First-principles data

* tetragonal K$_2$NpO$_6$Pt (space group I4/mmm): r²SCAN total magnetic moment per atom 0.1 μ_B/atom
* cubic CoHfMgNi (space group F-43m): r²SCAN total magnetic moment per atom 0.0 μ_B/atom
* tetragonal Fe$_5$Pt (space group P4/mmm): r²SCAN total magnetic moment per atom 2.4 μ_B/atom
* Ti4RhGa3 (space group P4/mmm): r²SCAN total magnetic moment per atom 0.1 μ_B/atom
* CsUIrS3 (space group Cmcm, orthorhombic): r2SCAN+rVV10 total magnetic moment per atom 0.0 μ_B/atom
* triclinic C$_{24}$H$_{16}$Cu$_4$N$_{30}$ (space group P-1): r2SCAN+rVV10 total magnetic moment per atom 0.0 μ_B/atom
* monoclinic CGd$_3$I$_3$ (space group P2$_1$/m): r2SCAN+rVV10 total magnetic moment per atom 0.0 μ_B/atom
* monoclinic Ac$_2$NiO$_6$Pb (space group C2/m): r2SCAN+U total magnetic moment per atom 0.0 μ_B/atom